DFT results

Ba2SSe3 in P1, no. 1 was studied in r2SCAN with spin–orbit coupling, where its SOC-induced valence-band spin splitting equals 1 meV and its CB spin splitting equals 2 meV. La5NSn3 in P6_3/mcm, no. 193 was studied in DFT-r2SCAN, where its interband ε2 at 0.5 eV equals 31, its interband ε2 at 0.75 eV equals 25, its interband ε2 at 1 eV equals 22, its interband ε2 at 1.25 eV equals 18, its interband ε2 at 1.5 eV equals 13 and its interband ε2 at 2 eV equals 15.